Simulation summary

When SnGeCSi5 [P222, No. 16] is calculated with PET-OMAD-S (machine-learned potential) (remark: doubtful: the cell and its end members may not have kept one structure), the mixing energy relative to SnGe2Si5 and SnC2Si5 in the P-42m structure is 51.37 meV per atom.